DFT results

When antipolar orthorhombic (Pbca) HfO2 with Si on 9.38% of the cation sites (stress-free, one quasi-random Hf29Si3O64 cell) is calculated with DFT-LDA (remark: not checked against measurements), the shortest axis of the pseudocubic unit cell is 4.921 Å, the intermediate pseudocubic lattice parameter is 4.994 Å and the max(apc, bpc, cpc) is 5.130 Å. We ran r2SCAN+rVV10 on tetragonal (P42/nmc) ZrO2 with Sn on 6.25% of the cation sites and uncompensated vacancies on 1.56% of the O sites (stress-free, one quasi-random Zr30Sn2O63 cell) (remark: not checked against measurements) and found that its shortest axis of the pseudocubic unit cell is 5.084 Å, its intermediate pseudocubic lattice parameter is 5.085 Å and its max(apc, bpc, cpc) is 5.219 Å. We ran r2SCAN meta-GGA on P21/c ZrO2 with 6.25% of the cations replaced by Y, charge-balanced by O vacancies at 1.56% site concentration (clamped to the polar phase's (001) plane at +3% biaxial strain, in its own lowest orientation, one quasi-random Zr30Y2O63 cell) (remark: not checked against measurements) and found that its shortest axis of the pseudocubic unit cell is 5.154 Å, its intermediate pseudocubic lattice parameter is 5.240 Å and its max(apc, bpc, cpc) is 5.454 Å. We ran DFT-LDA on monoclinic (P21/c) ZrO2 with Sr on 6.25% of the cation sites and Mo on 6.25% of the cation sites (stress-free, one quasi-random Zr28Sr2Mo2O64 cell) (remark: not checked against measurements) and found that its shortest axis of the pseudocubic unit cell is 5.102 Å, its intermediate pseudocubic lattice parameter is 5.208 Å and its max(apc, bpc, cpc) is 5.233 Å. When antipolar orthorhombic Pbca HfO2 (stress-free) is calculated with r2SCAN+rVV10, the shortest axis of the pseudocubic unit cell is 4.991 Å, the intermediate pseudocubic lattice parameter is 5.048 Å and the max(apc, bpc, cpc) is 5.219 Å. When antipolar o-HfO2 (Pbca) with 12.5% of cation sites occupied by Gd and 12.5% by Ta (stress-free, one quasi-random Hf24Gd4Ta4O64 cell) is calculated with r2SCAN meta-GGA (remark: not checked against measurements), the shortest axis of the pseudocubic unit cell is 5.040 Å, the intermediate pseudocubic lattice parameter is 5.099 Å and the max(apc, bpc, cpc) is 5.251 Å. We ran HSE06 hybrid DFT on tetragonal (P42/nmc) ZrO2 with Nd on 12.5% of the cation sites and compensating vacancies on 3.12% of the O sites (stress-free, one quasi-random Zr28Nd4O62 cell) (remark: not checked against measurements) and found that its shortest axis of the pseudocubic unit cell is 5.142 Å, its intermediate pseudocubic lattice parameter is 5.145 Å and its max(apc, bpc, cpc) is 5.188 Å. We ran r2SCAN meta-GGA on P21/c Hf0.25Zr0.75O2 with 6.25% of the cations replaced by Ba, charge-balanced by O vacancies at 3.12% site concentration (stress-free, one quasi-random Zr23Hf7Ba2O62 cell) (remark: not checked against measurements) and found that its shortest axis of the pseudocubic unit cell is 5.128 Å, its intermediate pseudocubic lattice parameter is 5.284 Å and its max(apc, bpc, cpc) is 5.324 Å.